{"formula": "Σ21 (541)[-111] symmetric tilt grain boundary in bcc Ta", "xc": "LAK + Landauer transport", "remark": "the same calculation in r2SCAN missed its lab check", "specific resistance [fΩ m²]": 0.623, "mean electron reflection probability [%]": 50.5, "Landauer conductance per unit cross-sectional area [×10¹⁵ S/m²]": 0.8092}
{"formula": "Al-rich APB in CsCl-structure RuAl, boundary plane (1 1 1), APB vector 1/2[1 -1 1]", "xc": "r²SCAN + Landauer transport", "remark": "this method missed its lab check on pure metals' clean boundaries", "specific resistance [fΩ m²]": 1.35, "mean electron reflection probability [%]": 65.2, "Landauer conductance per unit cross-sectional area [×10¹⁵ S/m²]": 0.4834}